DFT-r2SCAN gives disodium hydrogen phosphate in P2_1/c a mean force-constant self-term for Na of 55 N/m, a mean force-constant self-term for H of 184 N/m, a mean force-constant self-term for P of 1038 N/m and a mean force-constant self-term for O of 357 N/m.
DFT-r2SCAN predicts that SrCdOS in P63mc has a mean force-constant self-term for Sr of 103 N/m, a mean force-constant self-term for Cd of 118 N/m, a mean force-constant self-term for O of 127 N/m and a mean force-constant self-term for S of 103 N/m.
DFT-r2SCAN predicts that Ca4Ti3O10 in Pbca has a mean force-constant self-term for Ca of 124 N/m, a mean force-constant self-term for Ti of 331 N/m and a mean force-constant self-term for O of 182 N/m.
DFT-r2SCAN gives rhombohedral aluminum carbide a mean force-constant self-term for Al of 257 N/m and a mean force-constant self-term for C of 298 N/m.